First-principles data

ZrO2:Sc (Pca2₁, 12.5% cation-site substitution, 3.12% of O sites vacant for charge balance), one Zr28Sc4O62 quasi-random supercell as a single-domain (001) film, equibiaxial strain of 0%, Voigt axes set with 1 on the long axis and 3 on the polarization vector counted from the fluorite structure by DFT (LDA) (remark: not checked against measurements; the polar phase is strongly distorted) -> elastic modulus C11 309 GPa, elastic modulus C22 418 GPa, elastic modulus C33 420 GPa, elastic modulus C23 145 GPa, elastic modulus C13 108 GPa, elastic modulus C12 146 GPa
wz-GaN:Mg,Ti with 16.7% Mg and 16.7% Ti as percentages of all cation sites, (0001) film, biaxial strain ε = +2%, one Ga32Mg8Ti8N48 quasirandom cell, no domain walls by DFT-PBEsol (remark: not checked against measurements) -> elastic modulus C11 263 GPa, elastic modulus C12 106 GPa, elastic modulus C13 99 GPa, elastic modulus C33 230 GPa, elastic modulus C44 80 GPa
wurtzite-phase AlN in which arsenic occupies 2.08% of the anion positions, variable-cell relaxation to zero stress, Al48N47As supercell, single-domain state by DFT-r2SCAN (remark: not checked against measurements) -> elastic modulus C11 394 GPa, elastic modulus C12 135 GPa, elastic modulus C13 103 GPa, elastic modulus C33 372 GPa, elastic modulus C44 119 GPa
Pca2₁ HfO2 with Ba on 6.25% and Ta on 12.5% of the cation sites, no applied stress, random alloy modelled by one Hf26Ta4Ba2O64 SQS, single-domain, axis convention: 1 the longest axis, 3 parallel to P on the fluorite-referenced branch by r²SCAN+rVV10 (remark: not checked against measurements) -> elastic modulus C11 337 GPa, elastic modulus C22 358 GPa, elastic modulus C33 350 GPa, elastic modulus C23 122 GPa, elastic modulus C13 102 GPa, elastic modulus C12 133 GPa
Pca2₁ HfO2 with Sc on 12.5% and W on 6.25% of the cation sites, no applied stress, random alloy modelled by one Hf26Sc4W2O64 SQS, single-domain, axis convention: 1 the longest axis, 3 parallel to P on the fluorite-referenced branch by DFT-HSE06 (remark: not checked against measurements) -> elastic modulus C11 297 GPa, elastic modulus C22 383 GPa, elastic modulus C33 388 GPa, elastic modulus C23 118 GPa, elastic modulus C13 74 GPa, elastic modulus C12 107 GPa
wurtzite ZnO with Na on 8.33% of the cation sites and Sc on 8.33% of the cation sites, stress-free, one quasi-random Zn40Na4Sc4O48 cell, single domain by r²SCAN+rVV10 (remark: not checked against measurements) -> elastic modulus C11 189 GPa, elastic modulus C12 123 GPa, elastic modulus C13 106 GPa, elastic modulus C33 163 GPa, elastic modulus C44 35 GPa
ZrO2 in the polar orthorhombic Pca2_1 structure with Y replacing 3.12% and Gd replacing 3.12% of the cations, charge-balanced by vacancies on 1.56% of the O sites, no applied stress, random alloy modelled by one Zr30YGdO63 SQS, single-domain, axis convention: 1 the longest axis, 3 parallel to P on the fluorite-referenced branch by DFT (LDA) (remark: not checked against measurements) -> elastic modulus C11 380 GPa, elastic modulus C22 378 GPa, elastic modulus C33 366 GPa, elastic modulus C23 130 GPa, elastic modulus C13 130 GPa, elastic modulus C12 162 GPa
ZrO2:Al (Pca2₁, 12.5% cation-site substitution, 3.12% of O sites vacant for charge balance), one Zr28Al4O62 quasi-random supercell as a single-domain (001) film, equibiaxial strain of +2%, Voigt axes set with 1 on the long axis and 3 on the polarization vector counted from the fluorite structure by DFT-PBEsol (remark: not checked against measurements; the polar phase is strongly distorted; a more distorted form of the stress-free polar phase is lower) -> elastic modulus C11 191 GPa, elastic modulus C22 322 GPa, elastic modulus C33 298 GPa, elastic modulus C23 113 GPa, elastic modulus C13 64 GPa, elastic modulus C12 73 GPa